Calculations on a bilayer of H-MoSTe (S-Mo-Te from the bottom) on H-MoSTe (Te-Mo-S from the bottom) in AbA CbC stacking (stacking listed bottom to top, anions in uppercase) with r2SCAN+rVV10 (remark: not checked against measurements) yield an energy relative to AbA BaB stacking of -4.57 meV per unit cell, an interlayer spacing between the facing atomic planes of 2.967 Å, an interlayer shear mode of rigid layers of 18.0 cm-1 and an interlayer breathing mode of rigid layers of 28.6 cm-1.